* N vacancy close to the interface between SiO2 and the underlying Si3N4, 0.3 Å from interface 2 in a-Si3N4, coordinated by 3 Si: HSE06 (remark: one site in one model; this method missed its lab check) Et − Ev (+1/-1), a-Si3N4 2.69 eV, Ec − E(+1/-1), amorphous Si3N4 1.76 eV, Et − Ev (+1/-1), a-SiO2 5.02 eV, Ec − E(+1/-1), amorphous SiO2 2.45 eV